Calculated properties

Crystal; Symmetry; Theory; Formation energy [eV/atom]; lab value
LAO; I4/mcm; SevenNet-l3i5 (machine-learned potential); -3.3; LaAlO3 (perovskite, R-3c): formation enthalpy = -1801.6 kJ/mol (298 K)